First-principles data

crystal, system, functional, remark, result
a free-standing (010) film of 6 cation layers cut from polar orthorhombic (Pca21) ZrO2, "polar axis c, with 3 H2O taken up on each face per 27 Å² cell", r2SCAN+rVV10, not checked against measurements; some molecules are loosely bound and turn easily; sensitive to the arrangement of H; the k-mesh can miss a band edge, "χ (bulk CBM, two-surface average) 1.98 eV"
unsupported 6-cation-layer Hf₀.₅Zr₀.₅O₂ (100) slab cleaved from the antipolar Pbca phase, "indexed on a 10.0 × 5.2 × 5.1 Å cell, Hf and Zr in alternate planes, at -3% biaxial strain, bare", r2SCAN+rVV10, not checked against measurements; it may have no barrier to the lower form; only metastable; the k-mesh can miss a band edge, "χ (bulk CBM, two-surface average) 3.57 eV"
"free-standing TiO₂(101) thin film (rutile, P42/mnm, 6 cation layers)", "2×1 cell, with 1 NH3 taken up on each face per 50 Å² cell", r2SCAN+rVV10, not checked against measurements; sensitive to the arrangement of H; the k-mesh can miss a band edge, "χ (bulk CBM, two-surface average) 3.40 eV"
free-standing (111) slab of polar orthorhombic (Pca21) HfO₂ with 2 cation layers, "polar axis c, with 4 H2O taken up on each face per 45 Å² cell", r2SCAN+rVV10, not checked against measurements; some molecules are loosely bound and turn easily; sensitive to the arrangement of H; the k-mesh can miss a band edge, "EA (bulk band edge, positive polar face) 0.68 eV; EA (bulk band edge, negative polar face) 1.07 eV"
free-standing (100) film of 7 cation layers cut from body-centred tetragonal (P42/mnm) GaN, "indexed on a 5.5 × 5.5 × 3.2 Å cell, bare", r2SCAN+rVV10, not checked against measurements; the k-mesh can miss a band edge, "χ (bulk CBM, two-surface average) 3.67 eV"
"10-cation-layer α-Al₂O₃(01-12) slab (corundum, R-3c) in vacuum", "indexed on a 4.8 × 4.8 × 13.0 Å cell, bare", r2SCAN+rVV10, not checked against measurements; the k-mesh can miss a band edge, "χ (bulk CBM, two-surface average) 0.14 eV"
a free-standing (10-10) film of 6 cation layers cut from wurtzite (P63mc) AlN, "at +2% biaxial strain, bare", r2SCAN+rVV10, not checked against measurements; the k-mesh can miss a band edge, "χ (bulk CBM, two-surface average) 1.69 eV"
isolated slab of 5 cation layers cleaved from bulk Fm-3m fluorite CeO₂ parallel to (100), bare, r2SCAN+rVV10, not checked against measurements; the k-mesh can miss a band edge, "χ (bulk CBM, two-surface average) 5.37 eV"
a free-standing (10-10) film of 6 cation layers cut from wurtzite (P63mc) ZnO, bare, one-shot HSE06 on r2SCAN+rVV10 orbitals and geometries, not checked against measurements; the k-mesh can miss a band edge, "χ (bulk CBM, two-surface average) 4.74 eV"